First-principles data

1. reaction H2* → 2 H* on Ru(0001) precovered with 1.9 PhEt per nm², 1.59 nm² cell, PhEt: ethylbenzene: optB88-vdW//rev-vdW-DF2 (remark: not checked against measurements; an adsorbed state may be short-lived) ΔE of reaction with adsorbates at infinite separation -0.73 eV
2. Mo (110), bare, reaction MoO2Cl2 → MoO2Cl* + Cl* at a full inhibitor layer of bis(dimethylamino)dimethylsilane (bound by SiMe2(NMe2)2 → SiC6H17N2* + ½ H2; 2.0 per nm²), less one molecule per cell,, simulation cell cross-section 1.54 nm²: rev-vdW-DF2//r2SCAN+rVV10 (remark: not checked against measurements) reaction energy to the adsorbed products, relative to the separated reactants -4.95 eV